Calculated properties

Crystal; Functional; Remark; Result
a single Zr adatom on W(211); transition-state theory on PBEsol; "the same calculation in r2SCAN+rVV10 missed its lab check on barriers; the prefactor is assumed, and may be tenfold off"; "atomic exchange rate per path, adatom with surface atom, at 25 °C 1.1e-25 s⁻¹; atomic exchange rate per path, adatom with surface atom, at 100 °C 3.6e-18 s⁻¹; atomic exchange rate per path, adatom with surface atom, at 250 °C 1.3e-09 s⁻¹; atomic exchange rate per path, adatom with surface atom, at 400 °C 7.3e-05 s⁻¹"
one adsorbed Ti atom on an Rh(110) substrate; transition-state theory on PBEsol; "the same calculation in r2SCAN+rVV10 missed its lab check on barriers; the adatom is metastable, as it's lower once it enters or rearranges the surface; the prefactor is assumed, and may be tenfold off"; "atomic exchange rate per path, adatom with surface atom, at 25 °C 2.4e+06 s⁻¹; atomic exchange rate per path, adatom with surface atom, at 100 °C 3.5e+07 s⁻¹; atomic exchange rate per path, adatom with surface atom, at 250 °C 7.5e+08 s⁻¹; atomic exchange rate per path, adatom with surface atom, at 400 °C 4.1e+09 s⁻¹"
single Ru adatom on a 1-ML pseudomorphic Ru film on Pt(111); transition-state theory on r2SCAN+rVV10 with PBEsol's prefactor; "not checked against measurements; the slab's magnetism may be an artefact; the added element's arrangement is assumed; the prefactor is assumed, and may be tenfold off"; "atomic exchange rate per path, adatom with surface atom, at 25 °C 4.2e-07 s⁻¹; atomic exchange rate per path, adatom with surface atom, at 100 °C 0.0027 s⁻¹; atomic exchange rate per path, adatom with surface atom, at 250 °C 57 s⁻¹; atomic exchange rate per path, adatom with surface atom, at 400 °C 14000 s⁻¹"
isolated Co adatom on Cu(100) with 25% Bi in the top layer; transition-state theory on r2SCAN+rVV10; "not checked against measurements; the adatom is metastable, as it's lower once it enters or rearranges the surface; the added element's arrangement is assumed; the prefactor is assumed, and may be tenfold off; only a scale, as the barrier is under 3 kT"; "atomic exchange rate per path, adatom with surface atom, at 250 °C 3.6e+11 s⁻¹; atomic exchange rate per path, adatom with surface atom, at 400 °C 5.9e+11 s⁻¹"
a single Mn adatom on Ag(110); transition-state theory on RPBE with r2SCAN+rVV10's prefactor; "the same calculation in r2SCAN+rVV10 missed its lab check on barriers; the prefactor is assumed, and may be tenfold off; only a scale, as the barrier is under 3 kT"; "atomic exchange rate per path, adatom with surface atom, at 250 °C 1.6e+11 s⁻¹; atomic exchange rate per path, adatom with surface atom, at 400 °C 2.8e+11 s⁻¹"
isolated W adatom on Al(111) with 25% In in the top layer; transition-state theory on r2SCAN+rVV10; "not checked against measurements; a lower route may have been missed; the adatom is metastable, as it's lower once it enters or rearranges the surface; functionals disagree on its spin; the added element's arrangement is assumed; the prefactor is assumed, and may be tenfold off"; "atomic exchange rate per path, adatom with surface atom, at 25 °C 4.7 s⁻¹; atomic exchange rate per path, adatom with surface atom, at 100 °C 1600 s⁻¹; atomic exchange rate per path, adatom with surface atom, at 250 °C 1.3e+06 s⁻¹; atomic exchange rate per path, adatom with surface atom, at 400 °C 6e+07 s⁻¹"
isolated W atom adsorbed on Ru(0001) covered by two pseudomorphic Pd overlayers; transition-state theory on r2SCAN+rVV10; "not checked against measurements; the added element's arrangement is assumed; the prefactor is assumed, and may be tenfold off"; "atomic exchange rate per path, adatom with surface atom, at 25 °C 250 s⁻¹; atomic exchange rate per path, adatom with surface atom, at 100 °C 38000 s⁻¹; atomic exchange rate per path, adatom with surface atom, at 250 °C 1.3e+07 s⁻¹; atomic exchange rate per path, adatom with surface atom, at 400 °C 3.5e+08 s⁻¹"
one adsorbed Zn atom on an Mo(100) substrate; transition-state theory on RPBE with PBEsol's prefactor; "the same calculation in r2SCAN+rVV10 missed its lab check on barriers; the prefactor is assumed, and may be tenfold off"; "atomic exchange rate per path, adatom with surface atom, at 25 °C 2.9e-09 s⁻¹; atomic exchange rate per path, adatom with surface atom, at 100 °C 5.4e-05 s⁻¹; atomic exchange rate per path, adatom with surface atom, at 250 °C 3.9 s⁻¹; atomic exchange rate per path, adatom with surface atom, at 400 °C 1900 s⁻¹"
a single Zn adatom on Mg(0001); transition-state theory on RPBE with r2SCAN+rVV10's prefactor; "the same calculation in r2SCAN+rVV10 missed its lab check on barriers; the prefactor is assumed, and may be tenfold off"; "atomic exchange rate per path, adatom with surface atom, at 25 °C 720 s⁻¹; atomic exchange rate per path, adatom with surface atom, at 100 °C 55000 s⁻¹; atomic exchange rate per path, adatom with surface atom, at 250 °C 7.6e+06 s⁻¹; atomic exchange rate per path, adatom with surface atom, at 400 °C 1.2e+08 s⁻¹"
a single Nb adatom on Zr(0001); transition-state theory on PBEsol; "the same calculation in r2SCAN+rVV10 missed its lab check on barriers; probably depends on the cell's size; the prefactor is assumed, and may be tenfold off"; "atomic exchange rate per path, adatom with surface atom, at 25 °C 1.8e+06 s⁻¹; atomic exchange rate per path, adatom with surface atom, at 100 °C 2.7e+07 s⁻¹; atomic exchange rate per path, adatom with surface atom, at 250 °C 5.7e+08 s⁻¹; atomic exchange rate per path, adatom with surface atom, at 400 °C 3.1e+09 s⁻¹"
isolated W adatom on Ta(110) with 25% Au in the top layer; transition-state theory on r2SCAN+rVV10; "not checked against measurements; the added element's arrangement is assumed; the prefactor is assumed, and may be tenfold off"; "atomic exchange rate per path, adatom with surface atom, at 25 °C 1.8e-06 s⁻¹; atomic exchange rate per path, adatom with surface atom, at 100 °C 0.0081 s⁻¹; atomic exchange rate per path, adatom with surface atom, at 250 °C 120 s⁻¹; atomic exchange rate per path, adatom with surface atom, at 400 °C 25000 s⁻¹"